DFT results

Sb2S3 (R-3m), sheet, 1 layer by DFT-LDA => cleavage energy 0.30 J m-2
VWGe2Si2 (P4/mmm, tetragonal), (1 1 0) slab, thickness t = 6.8 Å by r²SCAN => mean NN distance 2.528 Å, film thickness measured between the outermost atomic centers 4.854 Å, shortest nearest-neighbor distance 2.403 Å
rock-salt InN (Fm-3m, cubic), (0 0 1) slab, thickness t = 18.6 Å by WC (remark: doubtful: it includes the strain energy of another functional's geometry) => E_surf 0.93 J m-2
Al6PSb2As3 (Pm) by GGA-PBEsol => formation energy from the elements -0.31 eV/atom
IrO2, nanosheet by GGA-PBEsol => work function φ 6.30 eV
MoSeTe (P-3m1, trigonal), nanosheet, 2-layer by PBE+D3(BJ) => electron affinity (EA) 3.52 eV
TaNbAsP (Imm2, orthorhombic), (1 0 0) slab, thickness t = 5.1 Å by GGA-PBE => work function φ 4.60 eV
Cu5Zn2 (R-3m, rhombohedral) by PET-OMat-S (machine-learned potential) => volume 12.5 Å^3/atom
GaAlP2 (P-4m2, tetragonal), neutral gallium vacancy defect, 32 atoms per supercell by GGA-PBE (remark: doubtful: the moment doesn't fit the electron count, so bands are partly filled on this k-mesh) => total spin moment ms of the cell 1.889 μ_B, maximum spin magnetic moment on a single atom 0.372 μ_B
Zn3S2Se (Imm2), (010) surface, 5.8 Å film by CHGNet 0.3.0 (machine-learned potential) => E_surf 0.35 J m-2
CdZnSSe (R3m, rhombohedral) by PBE+D3(BJ) => volume 24.0 Å^3/atom
W3MoS4Se4 (P-6m2, hexagonal), chlorine substitutional on selenium (next to 3 Mo), 1-in-12 replacement by PBE+D3(BJ) => calculated largest spacing between adjacent energy levels near the Fermi level 0.472 eV, calculated highest occupied to lowest unoccupied eigenvalue gap 0.000 eV
Bi4InGaSb2Te12 (Pm, monoclinic) by PET-OMat-S (machine-learned potential) (remark: doubtful: it includes the strain energy of another functional's geometry) => formation energy from the elements -0.17 eV/atom
cubic diamond (C), (1 1 1) slab, H-terminated 10.3 Å slab by HSE06@PBE => electron affinity (EA) 0.68 eV
GaAlN2 (Cm, monoclinic), -3.6% biaxial strain in the (100) plane (hexagonal {0001}) by r2SCAN+D4 => calculated largest spacing between adjacent energy levels near the Fermi level 3.443 eV, calculated highest occupied to lowest unoccupied eigenvalue gap 3.443 eV
L12 LaPb3 (Pm-3m) by rev-vdW-DF2 => Poisson's ratio (Voigt–Reuss–Hill average) 0.325, longitudinal wave velocity of the polycrystalline aggregate 2.656 km/s, aggregate shear-wave velocity VS 1.352 km/s, Debye temperature derived from elastic moduli 143.0 K
scheelite ThGeO4 by GGA-PBEsol => formation energy from the elements -2.84 eV/atom
GaAl2P3 (Imm2, orthorhombic), (0 1 0) slab, thickness t = 11.6 Å by GGA-PBEsol => electron affinity (EA) 4.39 eV
rutile-type MgH2, (1 0 0) slab, thickness t = 6.7 Å by GGA-PBEsol => film thickness measured between the outermost atomic centers 6.444 Å, shortest nearest-neighbor distance 1.885 Å
Fe2SSe (P4mm, tetragonal), nanosheet, 3-layer by r²SCAN (remark: doubtful) => near-Fermi-level density of states (DOS, window half-width ≈ 0.2 eV) 0.569 states/eV per atom
SnGeSiN4 (Pm, monoclinic), bismuth substitutional on tin (site 1 of 2), 1-in-4 replacement by PBE+D3(BJ) (remark: doubtful: it includes the strain energy of another functional's geometry) => substitution energy E_sub 2.92 eV
Hf3SSe2Te3 (Cm, monoclinic), nanosheet, 2-layer by PBE+D3(BJ) (remark: doubtful) => work function φ 4.70 eV
Mn2GaSi (Pmn2_1, orthorhombic), (1 0 0) slab, thickness t = 3.8 Å by GGA-PBE (remark: doubtful) => near-Fermi-level density of states (DOS, window half-width ≈ 0.2 eV) 0.832 states/eV per atom, spin polarization near the Fermi level -28.72 %
HfSe2, sheet by GGA-PBEsol => electron affinity (EA) 5.03 eV